Formula  System  Method  Bader charge of Rh (ground state) [e]  Bader charge of Rh (with the core hole, counting its charge) [e]  Range of the initial-state Rh 3d5/2 shifts over the like atoms (highest less lowest) [eV]
bare Rh(111) surface  surface Rh atom (bonded to 9 Rh, and to F of the adsorbate; 0.1 Å above the adsorbate-free surface's top heavy atom; one of 4 alike) beside intact adsorbed MoF6, surface coverage 1.01 nm⁻²  r2SCAN on r2SCAN+rVV10 geometries  0.15  0.01  0.17